crystal & symmetry & method & remark & result & lab value \\
\hline
Co2 Fe2 Ge1 & No. 166 & r2SCAN & - & incompressibility 200 GPa & - \\
TiNbB2 & Amm2 & r2SCAN & - & crystal density 6.13 g/cc; E_hull (compound itself excluded from the hull) -1 meV atom⁻¹; cohesive energy per atom 6.75 eV/atom; density of states at the Fermi energy 0.40 per eV per atom & - \\
Ge1 Mg2 N4 Si1 & No. 7 & HSE06 & - & calculated smallest direct band-gap energy Eg,dir 5.12 eV; calculated band gap with SOC 4.93 eV & - \\
Ga1 Mo1 O3 & No. 15 & Boltzmann equation in r2SCAN+U & without scattering by spins & ratio of maximum to minimum directional lattice thermal conductivity at 300 K from the Boltzmann transport equation with r2SCAN+U 1.48; minimum over directions of the lattice thermal conductivity κl at 300 K from Boltzmann transport using r2SCAN with a Hubbard U correction 11.86 W/(m·K); orientation-averaged phonon thermal conductivity at T = 300 K from r²SCAN+U Boltzmann transport calculations 14.57 W/(m·K); average κ_lat (r2SCAN+U, 300 K, grain size 20 nm) 4.21 W/(m·K) & - \\
NdOSe & Cmce & HSE06 & 4f levels left out & calculated energy band gap 1.21 eV & - \\
WC-type HfS & P-6m2 & G₀W₀@r2SCAN & - & quasiparticle band narrowing at the Fermi energy (G₀W₀ on top of r²SCAN) -6 %; width of the occupied bands in r²SCAN-based single-shot GW 3.30 eV; quasiparticle renormalization factor Z at EF from G₀W₀ on top of r²SCAN 0.729 & - \\
As2 Ca1 Cd2 & No. 164 & r2SCAN & - & ΔEf -0.75 eV/atom & - \\
B3 In1 O6 & No. 72 & r2SCAN & - & ΔEf -2.32 eV/atom & - \\
Sr4CaSi3 & I4/mcm & Meep, on r2SCAN & - & WGP extinction ratio at 365 nm 21.5 dB; 365 nm transmittance as a wire-grid polarizer 64 % & - \\
Ba3Sc2F12 & P4/mbm & r2SCAN & - & volume per atom 14.8 Å3/atom & - \\
magnesium aluminate & No. 74 & r2SCAN & - & crystal density 3.64 g/cc; E_hull (compound itself excluded from the hull) 39 meV atom⁻¹; cohesive energy per atom 6.11 eV/atom & MgAl2O4 (Fd-3m): cohesive energy 6.101 eV per atom; MgAl2O4 (spinel, Fd-3m): density 3.55 g/cm³ (given as specific gravity) \\
La8 Nb7 O32 V1 & No. 3 & r2SCAN+rVV10 & - & calculated energy band gap 3.63 eV & - \\